Computed values

| compound | symmetry | case | functional | remark | result |
|---|---|---|---|---|---|
| Ga3Al2N4P | R3m | +0.5% biaxial strain in the (10-10) plane | r2SCAN meta-GGA | - | volume 12.6 Å^3/atom |
| Ga<sub>5</sub>AlN<sub>3</sub>P<sub>3</sub> | Cm | - | r2SCAN+D3(BJ) | - | ΔH<sub>f</sub> -0.38 eV per atom |
| VTa<sub>2</sub>TiC<sub>3</sub> | R3m | - | HSE06 hybrid DFT | - | ΔH<sub>f</sub> -0.72 eV per atom |
| In5AlAs3Bi3 | P3m1 | - | r2SCAN meta-GGA | - | volume 32.3 Å^3/atom |
| AlBNP | Pmc21 | +3% biaxial strain in the (001) plane | HSE12s | - | calculated energy band gap 1.09 eV |
| Ge<sub>2</sub>SSe<sub>2</sub>Te | P3m1 | - | DFT-LDA | - | lowest zone-center optical phonon frequency (negative if imaginary) 35.25 cm-1 |
| rhombohedral Pt2SSeTe2 | R3m, No. 160 | - | r2SCAN+rVV10 | doubtful: it includes the strain energy of another functional's geometry | ΔH<sub>f</sub> -0.03 eV per atom |
| Zn4S3Te | P3m1 | - | r2SCAN meta-GGA | - | harmonic mean of the directional hole effective masses 0.316 m_e |
| ZnCd<sub>3</sub>CaTe<sub>5</sub> | R3m | - | r2SCAN meta-GGA | - | volume 35.5 Å^3/atom |
| SnIn<sub>2</sub>CdO<sub>6</sub> | R-3 | - | PBEsol+D3 | - | calculated energy band gap 0.74 eV |
| GaScLi<sub>2</sub>Te<sub>4</sub> | I-4 | - | r2SCAN meta-GGA | - | volume 32.1 Å^3/atom |
| SnCaS<sub>2</sub> | P4/nmm | - | DFT (PBEsol) | - | lowest zone-center optical phonon frequency (negative if imaginary) 50.64 cm-1 |